Calculated properties

Crystal & System & Theory & Shortest Si-S distance (center to ligand) [Å] & Longest Si-S distance (center to ligand) [Å] & Smallest S-Si-S angle [degrees] & Largest S-Si-S angle [degrees] \\
\hline
gaseous Si(SH)4⁻ & doublet, anion of: tetrakis(sulfanyl)silane & ωB97X-D3(BJ) & 2.188 & 2.325 & 89 & 165 \\